First-principles data

When a film with its surfaces parallel to the (11-20) planes of palladium monotelluride (approx. thickness 10 Å, Ni instead of the outermost Pd) is calculated with GGA-PBE, the mean distance to the nearest neighbour is 2.636 Å, the height between the outermost atoms is 8.307 Å and the distance from a replaced site to the nearest atom of the rest of the film is 2.525 Å.
We ran DFT-LDA on a film with its surfaces parallel to the (001) planes of barium orthostannate (approx. thickness 13 Å, Sr instead of the outermost Ba) and found that its mean distance to the nearest neighbour is 2.202 Å and its distance from a replaced site to the nearest atom of the rest of the film is 2.676 Å.
We ran GGA-PBEsol on an Al$_3$Ir(111) slab (space group Pm-3m, #221) (t$_{film}$ = 6.7 Å) and found that its mean distance to the nearest neighbour is 2.665 Å, its distance between the film's outermost nuclei is 4.609 Å and its shortest distance between two atoms is 2.635 Å.
We ran GGA-PBEsol on an Al$_2$LaO$_6$Sc(100) slab (space group Imm2, #44) (t$_{film}$ = 5.3 Å) and found that its mean distance to the nearest neighbour is 1.913 Å, its distance between the film's outermost nuclei is 4.260 Å and its shortest distance between two atoms is 1.814 Å.
When a sheet of NbS2Cl2 (space group C2/m) (2 layers) is calculated with PBE+D3(BJ), the mean distance to the nearest neighbour is 2.328 Å, the height between the outermost atoms is 10.28 Å and the mean spacing of the layers is 6.219 Å.
When a film with its surfaces parallel to the (10-10) planes of zinc telluride (approx. thickness 11 Å, Se instead of the outermost Te) is calculated with GGA-PBEsol, the mean distance to the nearest neighbour is 2.501 Å, the height between the outermost atoms is 8.474 Å and the distance from a replaced site to the nearest atom of the rest of the film is 2.338 Å.
We ran GGA-PBE on the (001) surface of wulfenite (PbMoO4) (space group I41/a) (15.4 Å film) and found that its mean distance to the nearest neighbour is 1.916 Å, its distance between the film's outermost nuclei is 14.09 Å and its shortest distance between two atoms is 1.748 Å.
We ran GGA-PBEsol on the (11-20) surface of In2NP (space group P3m1) (5.7 Å film) and found that its mean distance to the nearest neighbour is 2.211 Å, its distance between the film's outermost nuclei is 4.669 Å and its shortest distance between two atoms is 2.067 Å.
We ran r²SCAN on a PbTi$_3$(0001) slab (space group P6$_3$/mmc, #194) (t$_{film}$ = 7.1 Å) and found that its mean distance to the nearest neighbour is 2.887 Å, its distance between the film's outermost nuclei is 5.487 Å and its shortest distance between two atoms is 2.858 Å.
When a Heusler Cu$_2$InLu(110) slab (t$_{film}$ = 4.6 Å) is calculated with GGA-PBE, the mean distance to the nearest neighbour is 2.760 Å, the distance between the film's outermost nuclei is 2.542 Å and the shortest distance between two atoms is 2.754 Å.
We ran GGA-PBEsol on the (100) surface of In2Al2S5O (space group C2) (13.6 Å film) and found that its mean distance to the nearest neighbour is 2.216 Å, its distance between the film's outermost nuclei is 12.21 Å and its shortest distance between two atoms is 1.898 Å.
When a film with its surfaces parallel to the (10-10) planes of magnesium oxide (approx. thickness 14 Å, Cd instead of the outermost Mg) is calculated with GGA-PBEsol, the mean distance to the nearest neighbour is 1.980 Å, the height between the outermost atoms is 12.72 Å and the distance from a replaced site to the nearest atom of the rest of the film is 2.118 Å.
When an AuCa$_3$(010) slab (space group Pnma, #62) (t$_{film}$ = 9.7 Å) is calculated with GGA-PBEsol, the mean distance to the nearest neighbour is 2.985 Å, the distance between the film's outermost nuclei is 8.216 Å and the shortest distance between two atoms is 2.977 Å.
We ran PBE+D3(BJ) on an atomically thin sheet of Sb$_2$Se$_2$Te (space group R-3m, #166) (2 ML) and found that its mean distance to the nearest neighbour is 2.875 Å, its height between the outermost atoms is 16.70 Å and its mean spacing of the layers is 9.559 Å.
We ran GGA-PBEsol on an orthorhombic nickel germanide(001) slab (t$_{film}$ = 11.5 Å) and found that its mean distance to the nearest neighbour is 2.330 Å, its distance between the film's outermost nuclei is 10.27 Å and its shortest distance between two atoms is 2.315 Å.
When a PbSi$_9$(11-20) slab (space group R3m, #160) (t$_{film}$ = 5.9 Å) is calculated with GGA-PBE, the mean distance to the nearest neighbour is 2.356 Å, the distance between the film's outermost nuclei is 5.913 Å and the shortest distance between two atoms is 2.262 Å.
We ran GGA-PBEsol on a copper gallium sulfide(11-20) slab (space group P3m1, #156) (t$_{film}$ = 3.7 Å) and found that its mean distance to the nearest neighbour is 2.192 Å, its distance between the film's outermost nuclei is 2.565 Å and its shortest distance between two atoms is 2.169 Å.
We ran GGA-PBE on an As$_2$SrZn$_2$(11-20) slab (space group P-3m1, #164) (t$_{film}$ = 6.4 Å) and found that its mean distance to the nearest neighbour is 2.620 Å, its distance between the film's outermost nuclei is 4.521 Å and its shortest distance between two atoms is 2.480 Å.
When a MoNb(110) slab (space group I4$_1$/amd, #141) (t$_{film}$ = 6.7 Å) is calculated with DFT-LDA, the mean distance to the nearest neighbour is 2.661 Å, the distance between the film's outermost nuclei is 4.488 Å and the shortest distance between two atoms is 2.635 Å.
We ran PBE+D3(BJ) on an atomically thin sheet of ordered SnS$_{1.75}$Se$_{0.25}$ (space group Cm, #8) (2 ML) and found that its mean distance to the nearest neighbour is 2.591 Å, its height between the outermost atoms is 9.020 Å and its mean spacing of the layers is 5.877 Å.
We ran GGA-PBE on an ordered Hf$_{0.5}$Zr$_{0.5}$O$_2$(001) slab (space group P2$_1$, #4) (t$_{film}$ = 5.3 Å) and found that its mean distance to the nearest neighbour is 1.988 Å, its distance between the film's outermost nuclei is 4.332 Å and its shortest distance between two atoms is 1.944 Å.
When an ordered In$_{0.4}$Ga$_{0.4}$Al$_{0.2}$As(11-20) slab (space group R3m, #160) (t$_{film}$ = 4.1 Å) is calculated with GGA-PBEsol, the mean distance to the nearest neighbour is 2.458 Å, the distance between the film's outermost nuclei is 2.887 Å and the shortest distance between two atoms is 2.394 Å.
When a ClNaO$_3$(001) slab (space group P2$_1$/m, #11) (t$_{film}$ = 18.7 Å) is calculated with GGA-PBEsol, the mean distance to the nearest neighbour is 1.696 Å, the distance between the film's outermost nuclei is 17.69 Å and the shortest distance between two atoms is 1.480 Å.
We ran GGA-PBEsol on a marcasite-type copper diselenide(100) slab (t$_{film}$ = 15.0 Å) and found that its mean distance to the nearest neighbour is 2.391 Å, its distance between the film's outermost nuclei is 14.32 Å and its shortest distance between two atoms is 2.356 Å.
When a GeN$_4$Si$_2$(010) slab (space group P2$_1$/m, #11) (t$_{film}$ = 6.0 Å) is calculated with GGA-PBE, the mean distance to the nearest neighbour is 1.707 Å, the distance between the film's outermost nuclei is 4.994 Å and the shortest distance between two atoms is 1.623 Å.
When the (101) surface of NdCo2Ge2 (space group I4/mmm) (7.3 Å film) is calculated with GGA-PBEsol (remark: not the ground state), the mean distance to the nearest neighbour is 2.413 Å, the distance between the film's outermost nuclei is 6.442 Å and the shortest distance between two atoms is 2.230 Å.
We ran GGA-PBE on a NiAs-type AuSn(10-10) slab (t$_{film}$ = 3.8 Å) and found that its mean distance to the nearest neighbour is 2.794 Å, its distance between the film's outermost nuclei is 1.930 Å and its shortest distance between two atoms is 2.794 Å.
We ran r²SCAN+D3(BJ) on an atomically thin sheet of ordered W$_{0.5}$Mo$_{0.5}$Se$_2$ (space group Cm, #8) (1L nanosheet) and found that its mean distance to the nearest neighbour is 2.528 Å, its height between the outermost atoms is 3.326 Å, its lattice constant a is 3.304 Å and its lattice constant b is 5.724 Å.
We ran GGA-PBEsol on a Be$_3$CdS$_3$Se(11-20) slab (space group R3m, #160) (t$_{film}$ = 9.0 Å) and found that its mean distance to the nearest neighbour is 2.144 Å, its distance between the film's outermost nuclei is 8.775 Å and its shortest distance between two atoms is 2.012 Å.
When an ordered Sc$_{0.5}$In$_{0.5}$N(10-10) slab (space group R-3m, #166) (t$_{film}$ = 5.6 Å) is calculated with GGA-PBEsol, the mean distance to the nearest neighbour is 2.084 Å, the distance between the film's outermost nuclei is 4.399 Å and the shortest distance between two atoms is 1.991 Å.
We ran GGA-PBEsol on an alpha-aluminum fluoride(10-10) slab (space group R-3c, #167) (t$_{film}$ = 7.1 Å) and found that its mean distance to the nearest neighbour is 1.726 Å, its distance between the film's outermost nuclei is 8.321 Å and its shortest distance between two atoms is 1.638 Å.
When an ordered Ta$_{0.5}$Nb$_{0.5}$N(10-10) slab (space group P-3m1, #164) (t$_{film}$ = 7.6 Å) is calculated with GGA-PBE, the mean distance to the nearest neighbour is 2.159 Å, the distance between the film's outermost nuclei is 6.313 Å and the shortest distance between two atoms is 2.089 Å.